Compound; Space group; Case; Method; Remark; Result
B substituting for S in free-standing monolayer 1T-HfS2; -; -; HSE06; "depends on the cell's size; not checked against measurements"; formation energy when neutral (from α-B and α-S) 5.81 eV
β-Si3N4(0001) with NH2 and NH coverages of 6.0 and 6.0 nm⁻²; -; etch step (*N)2(*NH)SiF + NH3(g) → (*N)2SiF(NH2)···*NH2 (NH3 adding across the Si-N back bond (to *NH)), 1.50 nm² surface cell; r2SCAN+rVV10; not checked against measurements; "ΔE_ads prior to reaction (< 0 when bound) -0.34 eV; reaction energy from separated reactants to product 1.29 eV"
amorphous Al2O3 with a surface OH density of 7.2 nm⁻²; -; Nb atom (bonded to 5 Cl, and to O of the surface) of intact adsorbed NbCl5, 0.90 nm⁻² coverage; r2SCAN ΔSCF on r2SCAN+rVV10 geometries; "not checked against measurements; one small patch, and a learned potential made the glass; the surface is metastable, as it has a lower form; less sure for a transition metal in a compound"; initial-state term of ΔE_B(Nb 3d5/2) relative to Nb attached to 5 Cl in NbCl5 gas -0.60 eV
InGaZnO4 with an amorphous structure; -; "Ga atom (with a share of the trapped electrons; neighbours O at 1.86, 1.88 and 1.97 Å; nearest metal Zn at 2.32 Å; 2.62 Å from the defect) at an O vacancy holding one H (charge -1; as H on metal; the missing O was bonded to 1 Ga and 2 Zn; nearest metals Zn at 1.9 Å, Ga at 2.0 Å, Zn at 2.1 Å, Ga at 2.6 Å and Zn at 2.9 Å)"; LAK on r2SCAN geometries; "such values missed their lab check; a learned potential made the glass; metals trap two of the electrons, and in HSE06 such forms are almost never as stable as charge +1; includes a lasting rearrangement of the glass"; "⁷¹Ga quadrupole coupling constant (C_Q) -26.4 MHz; electric field gradient asymmetry parameter 0.81"
TaN; P-6m2; dissolved Ru, rich limits set by the pure elements or spontaneous vacancies, ignoring other compounds; optB86b-vdW on r2SCAN geometries; not checked against measurements; "equilibrium E_a for interstitial diffusion from the ground-state site, Ta-rich 9.42 eV; equilibrium E_a for interstitial diffusion from the ground-state site, N-rich 12.09 eV"
CH2CC(a) → CHCC(a) + H(a) on the Cu(111) facet; -; -; harmonic transition-state theory on optB88-vdW//rev-vdW-DF2; the same calculation in rev-vdW-DF2 missed its lab check on barriers; "log₁₀ of the forward rate constant k_f (s⁻¹) at 200 °C -1.4; log₁₀ of the forward rate constant k_f (s⁻¹) at 300 °C 1.1; log₁₀ of the forward rate constant k_f (s⁻¹) at 400 °C 2.9; log10 of the site-normalized backward rate constant in s⁻¹ at unit coverages, 300 °C 7.3"
transition state of the gas-phase reaction MoO2Br2 + SiH3NHSiH3 → MoO(N(SiH3)2)(OH)Br2; -; "singlet path; second reactant: a molecular model of an imide bridge; surface modeled: silicon nitride"; ωB97X-D3(BJ); -; "abs(ν_imag) 1271 cm⁻¹; Hirshfeld charge of the first reactant fragment 0.05 e"
polar orthorhombic (Pca21) ZrO2; -; (001) film at -3% biaxial strain, uniform polarization reversal with the polar and spacer layers swapping roles; PBEsol; not checked against measurements; "ferroelectric switching barrier 44.8 meV per formula unit; ½ΔP on switching, c-axis component 64.4 μC/cm2"
Mg-Zr co-doped wurtzite GaN with 12.5% Mg and 12.5% Zr on the cation sites; -; zero stress, single Ga36Mg6Zr6N48 SQS, lowest-energy unconstrained switching path found, 48 f.u. reversed; HSE06 on r2SCAN+rVV10 geometries; -; computed electronic band gap (at the transition state) 2.71 eV
amorphous Ta2O5 with a surface OH concentration of 4.7 per nm²; -; "reaction O-H* + O-Hf(NMe2)3* → (O)2Hf(NMe2)2* + HNMe2 (later ligand exchange; following O-H* + Hf(NMe2)4 → O-Hf(NMe2)3* + HNMe2; the grafted Hf is bonded to one O and one OH of the surface), 1.27 nm² surface cell"; r2SCAN+rVV10; one patch of a glass that a learned potential made; zero-point correction to the activation barrier, from the start of the path -0.13 eV
the reaction AlI3* + CoCl2* → AlClI3* + CoCl* on Al/Co-terminated CoAl(110); -; -; harmonic transition-state theory on RPBE//rev-vdW-DF2; "an adsorbate has partly split; close to its periodic image, so may depend on the cell's size; only an estimate, as no saddle converged"; "common logarithm of the rate constant of the forward reaction in s⁻¹ per site, at 200 °C and unit coverages 6.3; common logarithm of the rate constant of the forward reaction in s⁻¹ per site, at 300 °C and unit coverages 7.6; common logarithm of the rate constant of the forward reaction in s⁻¹ per site, at 400 °C and unit coverages 8.5"
a free-standing (111) film of 5 cation layers cut from polar orthorhombic (Pca21) Hf0.5Zr0.5O2; -; polar axis c, Hf and Zr in alternate planes, with 3 NH3 taken up on each face per 45 Å² cell; r2SCAN+rVV10; not checked against measurements; "mean bond distance from O to its 4 nearest-neighbor cations at the surface the polarization points away from 2.19 Å; average net Bader charge of O with 4 cation neighbors at the P− surface -1.34 e"